Calculated properties

CCSD(T)//ωB97X-D3(BJ) gives the gas-phase dissociation GeMe2(OMe)2 → GeMe(OMe)2 + CH3 (remark: not checked against measurements) a bond dissociation energy at 0 K of 3.52 eV.
ωB97M-V//ωB97X-D3(BJ) gives the gas-phase dissociation MnCp(CO)(SMe2) → Mn(CO)(SMe2) + Cp (remark: not checked against measurements; spin-contaminated) a bond dissociation energy at 0 K of 3.78 eV.
CCSD(T)//ωB97X-D3(BJ) predicts that the gas-phase dissociation PhPO3H2 → Ph + PO(OH)2 (parent molecule: phenylphosphonic acid) (remark: not checked against measurements) has a bond dissociation energy at 0 K of 4.42 eV.
CCSD(T)//ωB97X-D3(BJ) gives the unimolecular gas-phase decomposition of La(NCO)3 to La(NCO)2 + NCO (remark: not checked against measurements) a bond dissociation energy at 0 K of 5.25 eV.
ωB97M-V//ωB97X-D3(BJ) gives the unimolecular gas-phase decomposition of Cr(CO)4(PF3) to Cr(CO)4 + PF3 (remark: not checked against measurements) a bond dissociation energy at 0 K of 1.49 eV.
r2SCAN-D4//ωB97X-D3(BJ) gives the gas-phase dissociation TeMePh → TeMe + Ph (remark: not checked against measurements) a bond dissociation energy at 0 K of 2.49 eV.
ωB97M-V//ωB97X-D3(BJ) gives the gas-phase dissociation NbPhF4 → NbF4 + Ph (remark: not checked against measurements) a bond dissociation energy at 0 K of 2.77 eV.
CCSD(T)//ωB97X-D3(BJ) predicts that the gas-phase dissociation GeEt4 → GeEt3 + C2H5 (remark: not checked against measurements) has a bond dissociation energy at 0 K of 3.34 eV.
r2SCAN-D4//ωB97X-D3(BJ) predicts that the gas-phase dissociation Hf(NMe2)3(SMe) → Hf(NMe2)2(SMe) + NMe2 (remark: not checked against measurements) has a bond dissociation energy at 0 K of 3.94 eV.
CCSD(T)//ωB97X-D3(BJ) gives the gas-phase dissociation CuCl(PMe3) → CuCl + PMe3 (remark: not checked against measurements) a bond dissociation energy at 0 K of 2.46 eV.
r2SCAN-D4//ωB97X-D3(BJ) gives the gas-phase dissociation GaMe3(py) → GaMe3 + pyridine (py: pyridine) (remark: not checked against measurements) a bond dissociation energy at 0 K of 0.82 eV.
ωB97M-V//ωB97X-D3(BJ) gives the gas-phase dissociation Hf(OMe)4(OMe2) → Hf(OMe)4 + Me2O (remark: not checked against measurements) a bond dissociation energy at 0 K of 0.50 eV.
CCSD(T)//ωB97X-D3(BJ) predicts that gas-phase MoCl4Br fragmenting into MoCl3Br and atomic chlorine (remark: not checked against measurements; some of this molecule's thresholds have a large triples correction) has a bond dissociation energy at 0 K of 1.86 eV.
ωB97M-V//ωB97X-D3(BJ) predicts that the gas-phase dissociation VCpF → VCp + F (remark: not checked against measurements) has a bond dissociation energy at 0 K of 6.70 eV.
CCSD(T)//ωB97X-D3(BJ) gives the gas-phase dissociation TeMe(NHtBu) → Te(NHtBu) + CH3 (remark: not checked against measurements) a bond dissociation energy at 0 K of 2.15 eV.
PBE0-D3(BJ)//ωB97X-D3(BJ) gives the gas-phase dissociation Zr(SiMe3)(OMe)3 → Zr(OMe)3 + SiMe3 (remark: not checked against measurements) a bond dissociation energy at 0 K of 2.45 eV.
ωB97M-V//ωB97X-D3(BJ) gives the gas-phase dissociation Mo(CO)5(NMe3) → Mo(CO)5 + NMe3 (remark: not checked against measurements) a bond dissociation energy at 0 K of 1.29 eV.
CCSD(T)//ωB97X-D3(BJ) predicts that the gas-phase dissociation AlMe2(acac) → AlMe(acac) + CH3 (acac: acetylacetonato) (remark: not checked against measurements) has a bond dissociation energy at 0 K of 3.75 eV.
B2GP-PLYP-D3(BJ)//ωB97X-D3(BJ) gives the gas-phase dissociation Cr(CO)5(NCMe) → Cr(CO)4(NCMe) + CO (NCMe: acetonitrile) (remark: not checked against measurements) a bond dissociation energy at 0 K of 1.73 eV.
B2GP-PLYP-D3(BJ)//ωB97X-D3(BJ) predicts that the gas-phase dissociation Cu(nacnac)(SMe2) → Cu(nacnac) + Me2S (nacnac: N,N'-dimethyl-2,4-pentanediiminato) (remark: not checked against measurements) has a bond dissociation energy at 0 K of 1.03 eV.